Computed values

We ran PBEsol on an adsorbed rhodium cluster of 4 atoms on the clean Ta-terminated θ-TaN(0001) surface (adsorbed without reacting with the surface) (remark: the same calculation in r2SCAN+rVV10 missed its lab check; a larger cell may hold a lower, longer shape) and found that its energy of the heaped or upright form less the flat-lying form is 3.73 eV.
We ran rev-vdW-DF2//r²SCAN+rVV10 on the reaction HCl(g) → Cl(surface) + 1/2 H2(g) on Cl-covered Cu(100) at a coverage of 3.9 Cl atoms/nm², starting from the clean surface (1.01 nm² surface cell) (remark: r2SCAN+rVV10 missed its lab check) and found that its mean ΔE_rxn from zero up to this coverage is -1.24 eV.
We ran HSE06 on r²SCAN geometries on a Ga atom (bonded to 4 O at 1.81 to 1.91 Å) in underdense amorphous InGaZnO4 of density 5.53 g/cm³ (sample 5, generated by quenching, no defect introduced) (remark: such values missed their lab check; a learned potential made the glass) and found that its gallium-71 quadrupolar coupling C_Q is 17.6 MHz.
We ran r2SCAN on interstitial C at the coherent twin boundary on (112) in Mo [Im-3m] (remark: not checked against measurements; may not be converged with the cell's size) and found that its segregation energy at the lowest-energy site in the fault (negative = bound) is -1.306 eV.
We ran RPBE//rev-vdW-DF2 on C–H bond scission of adsorbed CH to C* and H* on Pt(111) and found that its forward barrier Ea,fwd, referenced to the adsorbed reactant is 1.36 eV.
We ran r2SCAN on the four-layer cubic inclusion on (0001) in InN [P6_3mc, no. 186] (upper and lower faces combined) and found that its dilatation normal to the fault plane is 0.077 Å and its electron potential energy discontinuity at the fault, positive if higher on the cation-face side is -0.372 eV.
We ran r2SCAN on substitutional zinc (Zn_Hf) near the interface in an amorphous HfO2-on-In3GaZn2O8 stack, both layers amorphous (5.8 Å into the amorphous HfO2 from interface 2, at a site bonded to 6 O, Fermi level at the VBM of amorphous In3GaZn2O8, against hcp Zn and hcp Hf) (remark: one site in one model; not checked against measurements) and found that its E_f (q = 0) is 9.49 eV, its E_f (q = -1) is 9.82 eV and its E_f (q = -2) is 10.26 eV.
When the reaction Co(acac)3(g) + 1/3 Si3H8(g) → CoSi(s) + 9/4 CH3CHCHC(CH3)O(g) + 15/4 CO(g) + 17/6 H2(g) (acac: acetylacetonate) is calculated with ωB97M(2) with measured sublimation enthalpies and rev-vdW-DF2's formation energy of the solid (remark: the same calculation in ωB97M-V missed its lab check), the enthalpy of reaction at 298 K is 3.47 eV.
When the surface reaction HCOOH(ads) → CHOH(ads) + O(ads) on Ru(0001) precovered with 1.9 ethylcyclopentadienyl groups per nm² (surface cell area 1.59 nm²) is calculated with rev-vdW-DF2 (remark: this method missed its lab check on clean surfaces' barriers; an adsorbed state may be short-lived), the reverse activation barrier from the separately adsorbed products is 1.21 eV.
When the reaction [CHO2]* + MoO2Cl2 → Cl* + [CHO2]MoO2Cl* at a full inhibitor layer of HCOOH (bound by HCOOH + OH* → CHO2* + H2O; 4.5 per nm²), less one molecule per cell, on a-Al2O3 (7.2 OH/nm²) (1.11 nm² supercell) is calculated with ωB97M-V//r²SCAN+rVV10 (remark: not checked against measurements; one patch of a glass that a learned potential made; other bonds change too; the slab has a lower form), the ETS relative to the separated reactants is -0.05 eV, the activation energy from the adsorbed state is 0.83 eV and the reaction energy with the products still adsorbed, referenced to the separated reactants is -0.66 eV.
We ran RPBE//rev-vdW-DF2 on the reaction Ru(Me-amd)* → Ru(CH3NC(CH3)NCH2)* + H* on Al-terminated RuAl(100) (Me-amd: N,N'-dimethylacetamidinate) (remark: this method puts whole depositions too far uphill) and found that its reaction energy with each species adsorbed separately is -0.63 eV.
We ran PBEsol ΔSCF on r²SCAN+rVV10 geometries on a surface Al atom (bonded to 3 N, and to C of the adsorbate; 0.1 Å below the adsorbate-free surface's top heavy atom) beside intact adsorbed CO on bare (10-10) face of AlN (θ = 1.08 nm⁻²) (remark: its lab check passed, but had no case like this; its calibration, in a metal, may not carry over) and found that its BE(Al 2p3/2) relative to E_vac of the surface prior to adsorption (single-line experimental calibration) is 78.02 eV.
When a Si atom (in Cl2Si; bonded to 2 Cl, and to 3 Rh of the surface) of reacted SiH2Cl2 (split into Cl2Si (on Rh) and 2 × H (on Rh)) on pristine Rh(111) (θ = 1.01 nm⁻²) is calculated with r²SCAN+rVV10 (remark: other products may be lower), the smallest bonded Si–Cl distance is 2.05 Å, the longest Si-Cl bond distance is 2.16 Å, the minimum Si–Rh bond distance to the substrate is 2.26 Å, the longest Si–Rh bond length to the surface is 2.74 Å and the vertical position with respect to the top non-H surface atom prior to adsorption is 1.9 Å.
We ran r2SCAN on a substitutional B dopant next to an interstitial Fe atom (B_Si–Fe_i) in Si (charge 0, C3v symmetry, local vibrational mode: the 2nd highest of 2 found about its light atoms, 2-fold degenerate) (remark: further local modes may be missing) and found that its harmonic frequency is 552 cm-1, its vibrational wavenumber in the harmonic approximation using a cell with 64 sites and a single k point is 549 cm-1 and its harmonic wavenumber ν̃ after ¹¹B → ¹⁰B isotope substitution of the defect boron atom is 571 cm-1.
When B on N's site in GaAl7N8 [Cm] (an ordered alloy, on the 4b site with 3 Al + 1 Ga neighbours at a mean 1.90 Å) is calculated with DD-RSH-CAM, the PL FWHM (300 K, hole capture, initial charge -1) is 0.58 eV.
We ran r²SCAN on r²SCAN+rVV10 geometries on a substrate-free ZrO2 film with a thickness of 2 cation layers, cut parallel to the (111) plane of the polar Pca21 crystal (polar axis along c, 4 H2O adsorbed on each surface per 46 Å² cell) (remark: not checked against measurements) and found that its bulk energy difference ΔE, parent phase minus monoclinic (P21/c) phase is 50.0 meV per cation.
We ran LAK on r²SCAN geometries on an In atom (bonded to 6 O; 2.81 Å from the defect) at an O vacancy holding two H (charge 0; as two H on metals; the missing O was bonded to 1 In and 2 Ga; nearest metals Ga at 1.9 Å, Ga at 2.0 Å, In at 2.3 Å, In at 3.2 Å and Ga at 3.2 Å) in a-InGaO (In:Ga = 3:1) (remark: such values missed their lab check, which had only other elements; a learned potential made the glass) and found that its ¹¹⁵In nuclear quadrupole coupling constant (C_Q) is -304 MHz.
When the removal of one surface atom as SiF(g) on 4H-SiC(0001), with one H on each top Si atom, after adsorbing 2.0 HF per nm² (0.98 nm² surface cell) is calculated with rev-vdW-DF2//r²SCAN+rVV10 (remark: not checked against measurements; a rebuilt layer, which a real surface needn't reach; an upper bound; on the hexagonally stacked one of this polytype's two terraces), the E_rem, lowest value among the sites found, any ligands sourced from the surface is 8.23 eV.
We ran harmonic transition-state theory on optB88-vdW//rev-vdW-DF2 on CHOH* → CH* + OH* on Al/Co-terminated CoAl(110) (remark: the same calculation in rev-vdW-DF2 missed its lab check on barriers) and found that its log10 of the forward rate constant in s⁻¹ at 200 °C is 13.0, its log10 of the forward rate constant in s⁻¹ at 300 °C is 13.1, its log10 of the forward rate constant in s⁻¹ at 400 °C is 13.1 and its base-10 logarithm of the per-site reverse rate constant in s⁻¹ at 300 °C and unit coverages is 1.9.
We ran PBEsol on tetragonal (P42/nmc) Hf0.5Zr0.5O2 co-doped with Y on 6.25% and Ge on 3.12% of the cation sites, with compensating vacancies on 1.56% of the O sites (stress-free, Zr15Hf14Y2GeO63 SQS supercell, one configuration) (remark: not checked against measurements) and found that its calculated band gap (counting any defect levels) is 4.12 eV.
We ran HSE06 on r²SCAN geometries on a Zn atom (bonded to 5 O; 2.98 Å from the defect) at an O vacancy holding two H (charge 0; as two H on metals; the missing O was bonded to 2 Ga and 2 Zn; nearest metals Ga at 1.9 Å, Zn at 2.3 Å, Zn at 2.7 Å, Zn at 3.0 Å and Ga at 3.0 Å) in a-GaZnO (Ga:Zn = 1:1) (remark: such values missed their lab check; a learned potential made the glass) and found that its C_Q (e²qQ/h) of ⁶⁷Zn is -16.2 MHz.
We ran harmonic transition-state theory on r²SCAN+rVV10//rev-vdW-DF2 on the reaction Ir(CH3C(O)CHC(CH2)O)(CO)2* → Ir(CO)2* + CH3C(O)CHC(CH2)O* on Si-terminated IrSi(011) (axes b < a < c) (remark: the same calculation in rev-vdW-DF2 missed its lab check on barriers; a bond is so stretched that an adsorbate may be little more than its pieces) and found that its log10 of the forward rate constant in s⁻¹ at 200 °C is 6.1, its log10 of the forward rate constant in s⁻¹ at 300 °C is 7.2 and its log10 of the forward rate constant in s⁻¹ at 400 °C is 8.0.
When gaseous ZrCl(OMe) (name: chloro(methoxo)zirconium) is calculated with ωB97X-D3(BJ) (remark: a ground state's spin is unsure), the Hirshfeld charge of the zirconium atom is 0.48 e, the Hirshfeld charge of the chlorine atom is -0.28 e, the Hirshfeld charge on the methoxy ligand is -0.20 e, the Hirshfeld spin population on the Zr atom is 1.93, the Hirshfeld spin population on the Cl atom is 0.04 and the Hirshfeld spin density on the methoxy group is 0.03.
When the reaction O-SiMe2(NMe2)* + H → O-SiMe2(NMeCH2)* + H2 (hydrogen abstraction by a radical; following O-H* + SiMe2(NMe2)2 → O-SiMe2(NMe2)* + HNMe2; the grafted Si is bonded to one O of the surface) on OH-terminated α-cristobalite SiO2(101), 4.9 single SiOH/nm² (1.63 nm² surface cell) is calculated with rev-vdW-DF2//r²SCAN+rVV10 (remark: not checked against measurements), the activation barrier relative to the adsorbed state is -0.01 eV, the ETS relative to separated reactants is -0.07 eV, the reverse barrier from the adsorbed products is 0.47 eV and the energetic span δE, max(Ej − Ei) with state j after state i, desorption included is 0.04 eV.
We ran rev-vdW-DF2 on TiBr4 on N/Ti-terminated TiN(100) (remark: this method missed its lab check) and found that its energy of adsorption (negative = exothermic) is -3.78 eV and its formation energy referenced to solid Ti and gas-phase HBr and H2 is -8.67 eV.
We ran r²SCAN+rVV10 on a free-standing (112) film of 8 cation layers cut from tetragonal (P42/nmc) HfO2 (indexed on a 3.6 × 3.6 × 5.2 Å cell, bare) (remark: the same calculation in HSE06 missed its lab check; it may have no barrier to the lower form; only metastable; the k-mesh can miss a band edge) and found that its ionization energy (IE) from the bulk VBM to the higher of the two faces' vacuum levels is 6.27 eV and its IE from the bulk valence band edge (lower-E_vac face) is 6.25 eV.
We ran r²SCAN+rVV10 on wurtzite AlN with La on 16.7% of the cation sites ((0001) film at -1% biaxial strain, one quasi-random Al40La8N48 cell) and found that its average Born effective charge of Al perpendicular to the c axis is 2.60 e, its average Born effective charge of Al along the c axis is 2.72 e, its average Born effective charge of La perpendicular to the c axis is 3.83 e, its average Born effective charge of La along the c axis is 4.00 e, its average Born effective charge of N perpendicular to the c axis is -2.80 e and its average Born effective charge of N along the c axis is -2.93 e.
We ran HSE06 on r²SCAN geometries on P63mc ZnO containing 2.6×10²¹ cm⁻³ of Hf_Zn substitutional defects (6.25% of Zn sites) (periodic dopants in charge state q = 0, undoped lattice parameters from r2SCAN, w/o SOC) (remark: not checked against measurements) and found that its n/ND is 2 and its calculated Eg (undoped host) is 2.514 eV.
When a vacancy of Se beside a vacancy of Se across the layer in free-standing monolayer GeSe (puckered) is calculated with r²SCAN+rVV10 (remark: an unsure charge correction; such values missed their lab check), the (2+/1+) double donor level above the valence band is -0.69 eV, the (2+/1+) double donor level below the conduction band is 2.30 eV and the (+2/+1) charge transition level relative to the vacuum level is -5.68 eV.
When [RuO3(OH)(H2O)]⁻(aq) (trigonal bipyramidal, triplet) is calculated with B3LYP-D4/C-PCM with no outer waters, the highest harmonic vibrational frequency is 3794 cm-1.
When oxygen vacancy near the a-Al2O3/a-InGaZn4O7 interface (1.0 Å into the amorphous InGaZn4O7 from interface 1, total charge +1, reaction: H in the O vacancy → the vacancy + H on a nearby anion) is calculated with HSE06 + transition-state theory with a kT/h prefactor (remark: one path at one site in one model; not checked against measurements), the common logarithm of the forward rate coefficient in s⁻¹, with zero-point correction, at 125 °C is -8.7, the common logarithm of the forward rate coefficient in s⁻¹, with zero-point correction, at 400 °C is 0.4, the log10 kr (s⁻¹, ZPE-corrected, T = 125 °C) is -4.7 and the log10 kr (s⁻¹, ZPE-corrected, T = 400 °C) is 2.8.
We ran PBEsol + defect scattering theory on an interstitial C atom (C_i) in WAl5 [P6_322, no. 182] (remark: not checked against measurements; only the initial slope, as a whole at.% may add far less) and found that its Δρ0,avg/c in the dilute limit is 63.1 μΩ cm per at.%.